Simulation summary

Task: estimate the r²SCAN result for a Zn atom (bonded to 4 O; 2.50 Å from the defect) at interstitial H (charge +1; as a hydroxyl; nearest metals Ga at 2.3 Å, Zn at 2.5 Å, Zn at 2.9 Å, In at 3.0 Å and In at 3.1 Å) in a-In–Ga–Zn–O with cation ratio In:Ga:Zn = 2:2:1 (remark: not checked against measurements; a learned potential made the glass; without the cell's charged background, about 0.2 eV higher per unit of positive charge; with the core hole its sign may differ).
Answer: initial-state ΔBE(Zn 1s) vs. the Zn mean in the defect-free film 0.14 eV and Zn 1s binding energy shift without final-state effects, relative to the same atom in the absence of the defect 0.16 eV

Task: estimate the LAK + a wind-force scattering model result for the jump of one host Ni atom into a neighboring Ni vacancy in Ni2Al3 in P-3m1 (4.15 Å jump with fractional vector 0.33, 0.67, 0.71) (remark: the same calculation in r2SCAN missed its lab check; its sign is often wrong in transition metals; the jump passes through an intermediate minimum).
Answer: electron-wind parameter K = ρZ_wind for I ∥ jump vector, counted negative when the wind drives the atom along the electron flow -309 micro-ohm cm

Q: What does detailed balance with unit sticking on rev-vdW-DF2 give for W(110) with adsorbed Al(CH₃)₃ (remark: this method missed its lab check on binding energies; some starts fell apart, so it may be short-lived)?
A: The log10 of the thermal desorption rate constant k_des in s⁻¹ at 200 °C is -0.7, the log10 of the thermal desorption rate constant k_des in s⁻¹ at 300 °C is 2.8 and the log10 of the thermal desorption rate constant k_des in s⁻¹ at 400 °C is 5.2.

Q: What does ωB97M-V//ωB97X-D3(BJ) give for the gas-phase dissociative electron attachment e⁻ + BCl2(acac) → BCl(acac)⁻ + Cl (acac: acetylacetonato) (remark: not checked against measurements)?
A: The 0 K thermochemical limit for the reaction is 3.08 eV.

Q: What does r2SCAN+rVV10 give for the etch step Cl(g) → Cl (on the site's own Si), with the surface's Si-Si (the named bond) parted (the first reaction of Cl• near the Si-Si back bond of (*Si)2SiCl2; once the site has reacted with 1 HCl) on Si(111) with one H on each top Si atom (1.15 nm² surface cell) (remark: not checked against measurements; the path was followed in a higher electronic state; without the halogen atom's spin-orbit coupling)?
A: The energy change from the separated reactants to the product is -1.78 eV.

Task: estimate the RPBE + a Boltzmann size-effect model result for B2 PdAl (grain-boundary-free, perfectly rough surfaces (p = 0), orientationally averaged) (remark: not checked against measurements; its bulk resistivity comes from a calculation that missed its lab check).
Answer: 295 K resistivity of a square nanowire, 5 nm × 5 nm cross-section 25.6 micro-ohm cm, 295 K resistivity of a square nanowire, 10 nm × 10 nm cross-section 17.1 micro-ohm cm, 295 K resistivity of a square nanowire, 20 nm × 20 nm cross-section 12.7 micro-ohm cm and 295 K resistivity of a square nanowire, 50 nm × 50 nm cross-section 10.1 micro-ohm cm

Q: What does HSE06 give for an As–H defect pair (As_Si–Hᵢ) in 4H-silicon carbide (4H polytype, charge +1, spin 1/2, on the quasi-cubic site of Si, about Cs symmetry, nucleus: Si with 4 C at 1.87 to 1.89 Å, 3.04 Å from the atom with the most spin, mean of 2 alike) (remark: this charge is never the stable one; the isotropic part lacks core polarization)?
A: The ²⁹Si HFC A_xx (principal value of smallest magnitude) is -20.0 MHz, the ²⁹Si A-tensor principal component of second-largest magnitude is -20.6 MHz and the largest-magnitude principal value of the ²⁹Si hyperfine tensor is -27.1 MHz.

Task: estimate the optB88-vdW//r2SCAN+rVV10 result for an inhibitor layer of chlorotrimethylsilane (bound by SiMe3Cl + H* → SiC3H9* + HCl) on amorphous Si₃N₄ with 4.3 NH₂ and 4.3 NH per 100 Å² of surface (1.16 nm² supercell) (remark: r2SCAN+rVV10 missed its lab check on layers' densities and losses; one patch of a glass that a learned potential made; the slab has a lower form; this layer may not form).
Answer: stepwise reaction energy per added molecule for a coverage increase from 0 to 0.9 molecules/nm² 0.01 eV and stepwise reaction energy per added molecule for a coverage increase from 0.9 to 1.7 molecules/nm² 0.04 eV

Q: What does ωB97M-V/SMD//B3LYP-D4 give for the GeH(GeH₃)F-H + H₂O₂ reaction (Ge–H oxidation, aqueous, Ge cluster model) (multistep oxidation in 1 M etchant with 3 extra explicit solvent waters) (remark: this method missed its lab check; probably too high, as this functional overestimates saddles with a long O-O bond; ωB97M-V's barriers for Ge and SiGe are far above those from measured etch rates)?
A: The ΔG‡ component at 25 °C from the electronic energy in vacuum is 78.7 kJ/mol, the solvation contribution to the Gibbs free energy of activation (implicit solvent, 25 °C) is 12.5 kJ/mol, the zero-point component ΔE_ZPE of the Gibbs activation energy at 25 °C is 0.1 kJ/mol, the finite-temperature enthalpy correction to the Gibbs free energy barrier (without ZPVE) at 25 °C is 0.2 kJ/mol and the −TΔS‡ at 25 °C is 52.6 kJ/mol.

Q: What does transition-state theory on r2SCAN+rVV10 give for dicarbonyl(cyclopentadienyl)(ethyl)ruthenium adsorbed on clean Pt(111) surface (1.07 nm² supercell) (remark: its electronic state is in doubt)?
A: The E_a(molecular desorption, 250 °C) in the Arrhenius rate law is 2.63 eV, the log10 A (s⁻¹), molecular desorption, 250 °C is 19.4, the base-10 logarithm of the rate constant for desorption of the intact molecule in s⁻¹ at 150 °C is -11.9, the base-10 logarithm of the rate constant for desorption of the intact molecule in s⁻¹ at 250 °C is -5.9, the base-10 logarithm of the rate constant for desorption of the intact molecule in s⁻¹ at 350 °C is -1.9 and the base-10 logarithm of the rate constant for desorption of the intact molecule in s⁻¹ at 450 °C is 1.0.

Task: estimate the ωB97M-V/SMD//B3LYP-D4 result for the first transition state of the Si-N bond-breaking wet-etch reaction of Si(NH₂)₂(OH)-NHSiH₃ (SiN_x cluster model) with aqueous H₂PO₄⁻ (3 further explicit waters, etchant at 1 mol/L, associative path; at this point: Si-O forms and H transfer).
Answer: Wiberg bond index (WBI) for the Si-N bond to the departing group 0.78, IAO charge on the central Si atom 1.77 e, net atomic charge of the leaving N from IAO population analysis -1.19 e and Wiberg bond order of the Si–O bond being formed 0.09

Q: What does r2SCAN on r2SCAN+rVV10 geometries give for a B atom (bonded to 3 Cl, and to Ir of the surface) of intact adsorbed BCl3 on bare Ir(111) (coverage 0.98 per nm²) (remark: at best metastable, as a reacted form is lower)?
A: The Bader effective charge of boron in the ground state is 1.49 e, the final-state Bader charge of B, including the core-hole charge is 0.28 e and the core-hole-induced increase in the adsorbate's Bader electron count (overestimates CT) is 1.03.

Q: What does rev-vdW-DF2//r2SCAN+rVV10 give for the reaction [C5H7O2]* + WCl5 → Cl* + [C5H7O2]WCl4 at a full inhibitor layer of acetylacetone (enol) (bound by Hacac + OH* → C5H7O2* + H2O; 3.6 per nm²) on non-crystalline Al₂O₃ with 7.2 surface OH groups per square nanometer (1.11 nm² supercell) (remark: not checked against measurements; from a constrained structure, not a true saddle; one patch of a glass that a learned potential made; the slab has a lower form; the true top may be higher)?
A: The ΔE_TS (vs. separated reactants) is 2.58 eV and the reaction barrier from the adsorbed state is 3.24 eV.

Task: estimate the ωB97X-D3(BJ) result for gaseous benzotriazole⁻ (doublet, anion of: benzotriazole) (remark: more diffuse functions might bind the anion more; the ion is at best metastable).
Answer: shortest N–N bond length 1.331 Å and longest N–N bond distance 1.392 Å

Q: What does ωB97M-V//ωB97X-D3(BJ) give for an intermediate in the gas-phase ligand metathesis Hf(CH₃O)₄ + Al(CH₃)₃ → Hf(CH₃O)₃(CH₃) + Al(CH₃O)(CH₃)₂ (singlet state, old and new bonds both present) (remark: not checked against measurements)?
A: The H(298 K) − ΣH(free reactants, 298 K) is -120.5 kJ/mol.

Q: What does r2SCAN+rVV10 give for the band of the O-H stretch of OH bonded to Si (2 modes per cell) at the reacting site before the step O-H* + InMe3 → O-InMe2* + CH4 on α-cristobalite SiO₂(101) with a single-silanol density of 4.9 nm⁻² (cell area 1.6 nm²)?
A: The ⟨d⟩ of the stretching bonds is 0.964 Å and the Cartesian spring constant between the bonded atoms along the internuclear axis is 48.9 eV/Å².